## YInSe2 (R3m, No. 160)
r²SCAN+rVV10 shifted to the HSE06 gap results
refractive index at long wavelengths: 2.93
electronic permittivity: 8.58
refractive index at 589 nm: 3.48
birefringence at long wavelengths: 0.208
birefringence at 589 nm: 0.376
onset of direct absorption at 1 per μm: 2.31 eV

## Au2ZnBi (P2_1/m, No. 11)
r2SCAN results
states at the Fermi level: 0.33 per eV per atom

## Cu3Al2(SeO3)6 (P2_1/c, No. 14)
r²SCAN+U results
electrons per atom (filled shells, O 2p): 5.0
band centre from the valence band top (filled shells, O 2p): -3.19 eV

## Ca3C3Se (P1, No. 1)
r²SCAN + spin-orbit coupling results
valence spin splitting: 0.00 meV
conduction spin splitting: 0.00 meV

## CrMn3Pd12 (P4/mmm, No. 123)
r2SCAN results
bulk modulus: 163 GPa

## NaLi2TlI4 (I-42m, No. 121)
r²SCAN+rVV10 results
electrons per atom (filled shells, Tl 6s): 2.0
band centre from the valence band top (filled shells, Tl 6s): -4.14 eV
electrons per atom (filled shells, Tl 6p): 0.9
electrons per atom (filled shells, I 5p): 5.6
band centre from the valence band top (filled shells, I 5p): -1.64 eV

## (C6H18N2)Cl2 (P-1, No. 2)
r²SCAN + spin-orbit coupling results
valence spin splitting: 0.00 meV
valence spin splitting coefficient α: 0.00 eV Å
conduction spin splitting: 0.00 meV
conduction spin splitting coefficient α: 0.00 eV Å

## TaPtCu (P-6m2, No. 187)
r2SCAN results
nearest neighbours (Pt–Cu): 2.50 Å
nearest neighbours (Ta–Ta): 2.72 Å

## Y6PtP2Se3 (C2/m)
r2SCAN results
resistivity times mean free path along worst axis: 39.8 ×10⁻¹⁶ Ω m²

## PrBiCu2O2Se2 (P4mm, No. 99)
r2SCAN results
field gradient Vzz (Bi): -14.4 ×10²¹ V/m²
field gradient's asymmetry (Bi): 0.00
quadrupole coupling size (Bi): 147 MHz
highest NQR line (Bi): 24.4 MHz
field gradient Vzz (Cu): 1.22 ×10²¹ V/m²
field gradient's asymmetry (Cu): 0.92

## MgZnPtO4 (Imma, No. 74)
r2SCAN results
gap slope with pressure: 11.2 meV/GPa
calculated gap slope with log volume: -1.79 eV
calculated least direct gap slope with log volume: -1.79 eV
hydrostatic bulk modulus: 160 GPa

## Ba2IrZn (Amm2, No. 38)
r2SCAN results
volume: 31.6 Å³ per atom

## Y5Os2O12 (C2/m, No. 12)
r2SCAN results
sizes of spin moments (with spin-orbit coupling, Os): 0.66 μB

## KLi2PSe4 (I-42m, No. 121)
r²SCAN+rVV10 results
bulk modulus: 28 GPa

## CePt4Ge12 (Im-3)
r2SCAN results
field gradient Vzz (Ge): 5.72 ×10²¹ V/m²
field gradient's asymmetry (Ge): 0.11
quadrupole coupling size (Ge): 27.1 MHz
highest NQR line (Ge): 4.52 MHz

## Sc3SnB (Pm-3m, No. 221)
r2SCAN results
states at Fermi level with spin-orbit coupling: 0.24 per eV per atom

## SrSnV2O8 (C2/c)
r2SCAN results
bulk modulus: 62 GPa

## PbCdCl4 (C2/m)
HSE06 results
calculated band gap: 4.47 eV

## Eu2Mo4O15 (P-1)
r2SCAN results
hole mass (at 19° from [110]): 26 m_e

## C18H18CuN8O16 (P-1)
r²SCAN+rVV10 results
mean Bader basin volume (Cu): 10.2 Å³
mean Bader basin volume (C): 8.7 Å³
mean Bader basin volume (O): 15.1 Å³
mean Bader basin volume (N): 7.7 Å³
mean Bader basin volume (H): 5.8 Å³

## Ba5Ga2Al3Pb (P-6m2, No. 187)
r2SCAN results
wavelength (dip in reflectance): 500 nm
reflectance (dip in reflectance): 46 %

## LiAcRuH6 (P-6m2, No. 187)
r2SCAN results
energy above hull: 29 meV/atom
cohesive energy: 3.29 eV/atom
density: 6.12 g/cm³
formation energy with spin-orbit coupling: -0.465 eV/atom

## LiInUCl6 (P-31c, No. 163)
r²SCAN+U results
net magnetic moment: 0.22 μB per atom

## RbK2GdV2O8 (P-3m1, No. 164)
r2SCAN results
mean electron effective mass: 1.60 electron masses